Simulation summary

* PdLaAs (I4_1md, No. 109): r2SCAN meta-GGA (remark: without LO-TO splitting) top optical phonon 228 cm-1
* Ga5InSb6 (R3, No. 146): PET-MAD-S 1.6 (machine-learned potential) (remark: without LO-TO splitting) top optical phonon 216 cm-1
* Mg2K2Si2O7 (P-31m, No. 162): PET-OMAD-S (machine-learned potential) (remark: without LO-TO splitting) top optical phonon 912 cm-1
* SnCuY3S7 (P6_3, No. 173), +1% biaxial strain in the (0001) plane: r2SCAN meta-GGA (remark: without LO-TO splitting) top optical phonon 390 cm-1